Simulation summary

| crystal | system | functional | remark | result |
|---|---|---|---|---|
| the aqueous cleavage of the Si-N bond of Si(CH3)2(NH2)-NHSiH3 (a cluster model of SiCN) by OH⁻ with N(CH3)4⁺ | 3 further explicit waters, etchant at 1 mol/L, its parts already together, associative path | ωB97M-V/SMD//B3LYP-D4 | this method missed its lab check; the change with temperature is unreliable; ωB97M-V's Si-N barriers are far below those from measured etch rates | maximum Gibbs energy rise from the reactants or any minimum to a later transition state at 80 °C 91.5 kJ mol⁻¹; log10 of the pseudo-first-order Eyring rate constant per bond in s⁻¹ at 80 °C and 1 mol/L preassociated etchant -0.7 |
| aqueous cleavage of the Si-H bond of SiH-H on an edge of a ten-atom cage cut from silicon and capped with H, as on a (100) face (a cluster model of silicon) by water (helped by NH3) | 3 extra explicit H2O, [etchant] = 1 M, associative pathway | ωB97M-V/SMD//B3LYP-D4 | this method missed its lab check; the change with temperature is unreliable | maximum Gibbs energy rise from the reactants or any minimum to a later transition state at 80 °C 106.4 kJ mol⁻¹; decadic logarithm of the Eyring–Polanyi rate per bond in s⁻¹ at 80 °C with etchant at 1 mol dm⁻³ -2.9 |
| aqueous-phase scission of the tungsten–oxygen bond in WO2(OH)-OWO2OH (a molecular model for WO3) by the HF2⁻ ion | with 6 extra explicit water molecules and 1 M etchant, route where the new group first attaches to the metal | ωB97M-V/SMD//B3LYP-D4 | this method missed its lab check; the change with temperature is unreliable; the metal has fewer neighbors than in many solids, so may react far more easily than its film; the metal may hold too few waters; ωB97M-V's barriers on metals are below measured ones; forms with a further bridge, which can be much lower, were left out | maximum Gibbs energy rise from the reactants or any minimum to a later transition state at 80 °C 48.3 kJ mol⁻¹; decadic logarithm of the Eyring–Polanyi rate per bond in s⁻¹ at 80 °C with etchant at 1 mol dm⁻³ 5.7 |
| aqueous-phase scission of the silicon–oxygen bond in Si(OH)3-OSi(OSiH3)3 (a molecular model for SiO2) by the OH⁻ ion | 3 extra explicit H2O, [etchant] = 1 M, associative pathway | ωB97M-V/SMD//B3LYP-D4 | this method missed its lab check; the change with temperature is unreliable | maximum Gibbs energy rise from the reactants or any minimum to a later transition state at 80 °C 53.8 kJ mol⁻¹; decadic logarithm of the Eyring–Polanyi rate per bond in s⁻¹ at 80 °C with etchant at 1 mol dm⁻³ 4.9 |
| aqueous acid attack by H3O⁺ on cluster-modeled SiCN (Si(OH)3-N(CH3)SiH3) with hydrolytic Si-N bond rupture | 3 extra explicit H2O, [etchant] = 1 M, associative pathway | ωB97M-V/SMD//B3LYP-D4 | this method missed its lab check; the change with temperature is unreliable; ωB97M-V's Si-N barriers are far below those from measured etch rates | maximum Gibbs energy rise from the reactants or any minimum to a later transition state at 80 °C 42.8 kJ mol⁻¹; decadic logarithm of the Eyring–Polanyi rate per bond in s⁻¹ at 80 °C with etchant at 1 mol dm⁻³ 6.5; maximum Gibbs energy rise from the reactants or any minimum to a later transition state at 160 °C 58.2 kJ mol⁻¹; decadic logarithm of the Eyring–Polanyi rate per bond in s⁻¹ at 160 °C with etchant at 1 mol dm⁻³ 5.9 |
| aqueous cleavage of the Si-C bond of Si(OH)3-CF3 (a cluster model of a low-k film, as made or after a plasma) by F⁻ | 3 extra explicit H2O, [etchant] = 1 M, associative pathway | ωB97M-V/SMD//B3LYP-D4 | this method missed its lab check; the change with temperature is unreliable | maximum Gibbs energy rise from the reactants or any minimum to a later transition state at 80 °C 68.1 kJ mol⁻¹; decadic logarithm of the Eyring–Polanyi rate per bond in s⁻¹ at 80 °C with etchant at 1 mol dm⁻³ 2.8 |
| aqueous cleavage of the Si-O bond of Si(OH)3-OSi(CH3)3 (a cluster model of a silylated oxide or low-k film) by HF | 3 extra explicit H2O, [etchant] = 1 M, associative pathway | ωB97M-V/SMD//B3LYP-D4 | this method missed its lab check; the change with temperature is unreliable | maximum Gibbs energy rise from the reactants or any minimum to a later transition state at 80 °C 74.4 kJ mol⁻¹; decadic logarithm of the Eyring–Polanyi rate per bond in s⁻¹ at 80 °C with etchant at 1 mol dm⁻³ 1.9 |
| Ge–Si bond oxidation in Ge(SiH3)(OH)F-SiH3 (SiGe model cluster) by aqueous HO2⁻ | explicit solvation by 3 extra waters, 1 molar etchant, oxidation in more than one elementary step | ωB97M-V/SMD//B3LYP-D4 | this method missed its lab check; the change with temperature is unreliable; ωB97M-V's barriers for Ge and SiGe are far above those from measured etch rates | ΔG‡ at 80 °C (maximum rise in G from the reactants or any prior on- or off-path minimum) 54.2 kJ mol⁻¹; decadic logarithm of the Eyring–Polanyi rate per bond in s⁻¹ at 80 °C with etchant at 1 mol dm⁻³ 4.8 |
| the aqueous cleavage of the Si-H bond of Si(OSiH3)2(SiH3)-H (a cluster model of silicon's native oxide) by F⁻ with NH4⁺ | 3 further explicit waters, etchant at 1 mol/L, its parts already together, associative path | ωB97M-V/SMD//B3LYP-D4 | this method missed its lab check; the change with temperature is unreliable | maximum Gibbs energy rise from the reactants or any minimum to a later transition state at 80 °C 73.4 kJ mol⁻¹; log10 of the pseudo-first-order Eyring rate constant per bond in s⁻¹ at 80 °C and 1 mol/L preassociated etchant 2.0 |
| water attack that cleaves the Hf–N bond of the oxidized hafnium nitride surface model HfF3-NHHf(OH)3 in an aqueous medium | hydrolytic cleavage in neat water with 3 additional explicit waters | ωB97M-V/SMD//B3LYP-D4 | this method missed its lab check; the change with temperature is unreliable; the metal has fewer neighbors than in many solids, so may react far more easily than its film; the metal may hold too few waters; ωB97M-V's barriers on metals are below measured ones; forms with a further bridge, which can be much lower, were left out | maximum Gibbs energy rise from the reactants or any minimum to a later transition state at 80 °C 59.2 kJ mol⁻¹; log10 of the Eyring rate constant per bond (s⁻¹) in pure water at 80 °C 4.1; maximum Gibbs energy rise from the reactants or any minimum to a later transition state at 160 °C 57.8 kJ mol⁻¹; log10 of the Eyring rate constant per bond (s⁻¹) in pure water at 160 °C 6.0 |
| F⁻-induced Ge-Ge bond breaking in GeH2(GeH3)-GeH3 (a germanium cluster model) in water | 2 extra explicit H2O, [etchant] = 1 M, direct route, no adduct | ωB97M-V/SMD//B3LYP-D4 | this method missed its lab check; the change with temperature is unreliable; ωB97M-V's barriers for Ge and SiGe are far above those from measured etch rates | maximum Gibbs energy rise from the reactants or any minimum to a later transition state at 80 °C 150.8 kJ mol⁻¹; decadic logarithm of the Eyring–Polanyi rate per bond in s⁻¹ at 80 °C with etchant at 1 mol dm⁻³ -9.4 |